According to r2SCAN meta-GGA, a neutral Ga-on-Ir antisite (site 2 of 3) in Y<sub>2</sub>Ir<sub>4</sub>GaGe<sub>3</sub> (No. 115) (30-atom supercell) has a density of electronic states g(E) within roughly 0.4 eV on either side of the Fermi level of 0.499 states/eV per atom.
At the HISS+SOC level, the In<sub>2</sub>Ga<sub>3</sub>P<sub>4</sub>As (010) surface (No. 8) (6.0 Å thin film) shows a calculated direct gap E<sub>g</sub>,dir of 1.720 eV.
At the HSEsol level, the (100) surface of IrIn3 (Pnma) (3.7 Å film) shows a density of electronic states g(E) within roughly 0.4 eV on either side of the Fermi level of 0.384 states/eV per atom.
At the HSE06 hybrid DFT level, a neutral P vacancy in Ta5Ni4P4 (P-1) (26-atom cell, from the pure elements) (remark: doubtful: it includes the strain energy of another functional's geometry) shows a formation energy of 4.37 eV.
At the r2SCAN meta-GGA level, Na substituting for Ba in rhombohedral BaBiO3 (R-3) (1 in 6) shows a density of electronic states g(E) within roughly 0.4 eV on either side of the Fermi level of 0.099 states/eV per atom.
At the r2SCAN meta-GGA level, a free-standing 2D crystal of InGeTe<sub>3</sub> (No. 162) (4L) shows a valence band maximum below the vacuum level of 5.44 eV.
According to HSE06 hybrid DFT, Cd<sub>2</sub>InAl<sub>3</sub>O<sub>8</sub> (No. 8) has a cell length a of 17.92 Å, a lattice constant b of 3.202 Å and a unit-cell parameter c of 5.571 Å.
At the HISS level, a sheet of Sn2Mo2S5Se3 (Cm) (1 layer) (remark: doubtful) shows a valence band maximum below the vacuum level of 6.11 eV.
According to HSE06 hybrid DFT, the Sc<sub>3</sub>Au<sub>2</sub>Cu (101) surface (No. 123) (12.6 Å thin film) has a density of electronic states g(E) within roughly 0.2 eV on either side of the Fermi level of 0.429 states/eV per atom.
At the r2SCAN meta-GGA level, a neutral vacancy on the P sublattice (next to 3 Al and 1 Ga) in GaAlP<sub>2</sub> (No. 156) (36-atom host supercell, chemical potentials taken from the elemental phases) shows a formation energy of 4.44 eV.
According to HSE06 hybrid DFT, the SrCaSi (110) surface (No. 216) (7.8 Å thin film) has a calculated electronic band gap of 0.39 eV.
At the DFT (PBEsol) level, Zr5C4 (R-3m) shows a cell volume per atom of 14.1 Å³ per atom.